Calculated properties

formula	symmetry	case	method	result
rhombohedral Cd₃HgS₂Se₂	No. 160	+2% (101̄0) biaxial strain	Stillinger-Weber (force field)	E(ε) − E(0) 7.253 meV atom⁻¹; half-trace of the in-plane stress tensor (compression negative) 2.162 GPa
L12 ZrPt3	Pm-3m	-0.75% biaxial strain in the (001) plane	MACE-MPA-0 (machine-learned potential)	E(ε) − E(0) 2.006 meV atom⁻¹; half-trace of the in-plane stress tensor (compression negative) -2.623 GPa
zinc-blende CdSe	F-43m	+3% biaxial strain in the (111) plane, other dimensions held	r2SCAN meta-GGA	E(ε) − E(0) 16.84 meV atom⁻¹; half-trace of the in-plane stress tensor (compression negative) 3.148 GPa
monoclinic Ag₂B₂TeS₂Se	No. 5	+2.4% (001) biaxial strain	r2SCAN meta-GGA	E(ε) − E(0) 6.635 meV atom⁻¹; half-trace of the in-plane stress tensor (compression negative) 2.307 GPa
Ruddlesden-Popper Sr2TiO4	I4/mmm	+4.5% shear strain between [100] and [001]	DFT (PBEsol)	E(ε) − E(0) 5.946 meV atom⁻¹; τ_shear 3.160 GPa
monoclinic MgZn₄Se₃Te₂	No. 8	+1% (001) biaxial strain	DFT (PBEsol)	E(ε) − E(0) 1.228 meV atom⁻¹; half-trace of the in-plane stress tensor (compression negative) 0.772 GPa
tetragonal La₂GeMoO₈	No. 82	+0.8% (001) biaxial strain	r2SCAN+SOC	E(ε) − E(0) 1.243 meV atom⁻¹; half-trace of the in-plane stress tensor (compression negative) 1.807 GPa
tetragonal NiSn₄	No. 139	+1.2% (001) biaxial strain	MACE-MPA-0 (machine-learned potential)	E(ε) − E(0) 2.988 meV atom⁻¹; half-trace of the in-plane stress tensor (compression negative) 1.603 GPa
In6WO12	R-3	-1.2% uniaxial strain along [0001]	DFT (PBEsol)	E(ε) − E(0) 1.101 meV atom⁻¹; longitudinal stress in uniaxial tension (+) or compression (−) -2.388 GPa
zincblende gallium mononitride	No. 216	-3% (110) biaxial strain	PBEsol+D3(BJ)	E(ε) − E(0) 28.12 meV atom⁻¹; half-trace of the in-plane stress tensor (compression negative) -12.60 GPa
trigonal Sc₂AlF₉	No. 164	-1.6% (0001) biaxial strain	DFT-LDA	E(ε) − E(0) 2.675 meV atom⁻¹; half-trace of the in-plane stress tensor (compression negative) -1.868 GPa
L12 Pd₃Sn	-	(111)-plane biaxial strain: +1.5%, cell clamped out of plane	PET-OMAD-S (machine-learned potential)	E(ε) − E(0) 7.922 meV atom⁻¹; half-trace of the in-plane stress tensor (compression negative) 5.107 GPa
trigonal Co₂AgAl	No. 156	-1% uniaxial strain parallel to [11̄00]	EAM (force field)	E(ε) − E(0) 0.551 meV atom⁻¹; longitudinal stress in uniaxial tension (+) or compression (−) -1.253 GPa
monoclinic CsRbOsO₂F₄	No. 8	(001)-plane biaxial strain: +3%, cell clamped out of plane	r2SCAN meta-GGA	E(ε) − E(0) 6.208 meV atom⁻¹; half-trace of the in-plane stress tensor (compression negative) 1.732 GPa
orthorhombic In₃Al₂P₂As₃	No. 44	+3% [100]/[001] shear strain	r2SCAN meta-GGA	E(ε) − E(0) 3.318 meV atom⁻¹; τ_shear 1.415 GPa
rhombohedral Zn₃Al₂S₅Se	No. 146	-1.5% (0001) biaxial strain	MACE-MPA-0 (machine-learned potential)	E(ε) − E(0) 3.247 meV atom⁻¹; half-trace of the in-plane stress tensor (compression negative) -1.623 GPa